Calculated properties

Formula & Symmetry & Theory & Calculated E$_{g}$^dir [eV] \\
\hline
Hg6S5Se & P-4m2 & HSE06+D3(BJ) & 0.296 \\